First-principles data

r²SCAN predicts that GaAl5O9 (P-3) has a bulk modulus of 253 GPa.

r²SCAN+U predicts that LiFeSi₂O₆ (P4₃) has a bulk modulus of 54 GPa.

PBEsol predicts that DyScRu₄Si₂C₂ (Amm2) has a bulk modulus of 202 GPa.

r²SCAN predicts that Al₅MoO₉ (P3̄) has a bulk modulus of 248 GPa.

r²SCAN predicts that Sr₃Ta₄O₁₂ (Im3̄) has a bulk modulus of 193 GPa.

r²SCAN predicts that Mn₇Fe₂Co₃Ni₆ (P4/mmm) has a bulk modulus of 165 GPa.

r²SCAN predicts that MnFe₄CoRh₂ (P4/mmm) has a bulk modulus of 190 GPa.

r²SCAN+rVV10 gives InAlTeO₆ (P321) a bulk modulus of 193 GPa.